Q: What does SCAN give for orthorhombic Rb<sub>2</sub>Li<sub>2</sub>TeSe (Imma, #74) (remark: doubtful: it includes the strain energy of another functional's geometry)?
A: The energy of mixing from RbLiTe and RbLiSe in the P4/nmm structure is 12.45 meV/atom.